Simulation summary

DFT (r2SCAN) run on tetragonal Y2Pd3AuSi4 (space group P-4m2), Au-197 Moessbauer spectrometry finished: quadrupole splitting (Au) = -0.13 mm/s, field gradient Vzz (Au) = -1.22 ×10²¹ V/m², field gradient's asymmetry (Au) = 0.00
r2SCAN + SOC run on orthorhombic Mn3FeN (space group Cmmm) finished: orbital moments (spins along a, Fe) = 0.051 μB, orbital moments (spins along b, Fe) = 0.051 μB